crystal, symmetry, functional, result
HgCd2Pt3Te6Cl6, No. 162, r2SCAN+rVV10, crystal density 6.91 g cm⁻³; energy relative to the most stable decomposition products 29 meV atom⁻¹; cohesive energy (E_coh) 3.28 eV per atom
Li2LuCu2Te4, No. 164, r2SCAN+D4, crystal density 6.42 g cm⁻³; energy relative to the most stable decomposition products 29 meV atom⁻¹; DOS(EF) 0.37 per eV per atom